DFT results

DFT-r2SCAN run on ScHf2TaCo8 (R3m) finished: calculated electronic band gap = 0.00 eV
DFT-r2SCAN run on Mg2Pd3Zn3 (Pmmm) finished: imaginary part of the dielectric constant due to interband transitions at 0.5 eV = 88, imaginary part of the dielectric constant due to interband transitions at 0.75 eV = 36, imaginary part of the dielectric constant due to interband transitions at 1 eV = 23, imaginary part of the dielectric constant due to interband transitions at 1.25 eV = 12, imaginary part of the dielectric constant due to interband transitions at 1.5 eV = 7.8, imaginary part of the dielectric constant due to interband transitions at 2 eV = 5.0
DFT-r2SCAN run on ScPtSn (P-62c) finished: electron occupation of the 3d subshell per scandium atom = 1.8, centroid of the occupied Sc 3d PDOS (E_F = 0) = -2.36 eV, electron occupation of the 5d subshell per platinum atom = 9.0, centroid of the occupied Pt 5d PDOS (E_F = 0) = -3.86 eV, electron occupation of the 5s subshell per tin atom = 1.4, centroid of the occupied Sn 5s PDOS (E_F = 0) = -8.17 eV
DFT-r2SCAN run on V2Mn (I4/mmm) finished: CIELAB lightness L* = 82, CIE 1976 a* coordinate = -1, CIE 1976 b* coordinate = 1, chroma C* = 1
DFT-r2SCAN run on Pd3AgZn12 (P4/mmm) finished: formation energy = -0.27 eV/atom
DFT-r2SCAN run on Ti3WAl2 (P4/mmm) finished: stiffness matrix element C11 = 207 GPa, stiffness matrix element C12 = 127 GPa, stiffness matrix element C13 = 101 GPa, stiffness matrix element C33 = 197 GPa, stiffness matrix element C44 = 91.0 GPa, stiffness matrix element C66 = 90.4 GPa
r2SCAN+U run on K3La2CeO6 (C2/m) finished: electron density-of-states effective mass = 1.2 m_e, effective density of states in the conduction band at 300 K = 3.4e+19 per cm³, CB1–CB2 separation within the CBM spin channel = 0.42 eV, energy of the opposite-spin conduction band minimum above the CBM = 0.06 eV, m_dh* = 19 m_e, valence-band effective DOS at 300 K = 2.1e+21 per cm³
r2SCAN+rVV10 shifted to the HSE06 gap run on Na4La3CeSe8 (R-3m) finished: ordinary refractive index at 589 nm = 2.29, refractive index at 589 nm for light polarized along c = 2.17